Compound & Symmetry & Functional & Result \\
\hline
C$_{16}$H$_8$N$_2$ & P$\bar{1}$, no. 2 & r2SCAN+SOC & valence spin splitting 0.00 meV; valence spin splitting coefficient α 0.00 eV Å; conduction spin splitting 0.00 meV; conduction spin splitting coefficient α 0.00 eV Å \\
Pd8Pt & I4/mmm & r²SCAN & energy of formation 0.0 eV per atom \\
Pt$_5$MgAs & P4/mmm, no. 123 & r²SCAN & interband ε2 (0.5 eV) 19; interband ε2 (0.75 eV) 18; interband ε2 (1 eV) 30; interband ε2 (1.25 eV) 40; interband ε2 (1.5 eV) 46; interband ε2 (2 eV) 41 \\
SrPtO3 & Pnma & r²SCAN & electron mass (along b) 1.9 m_e; electron mass (along c) 2.0 m_e; electron mass (along a) 2.1 m_e \\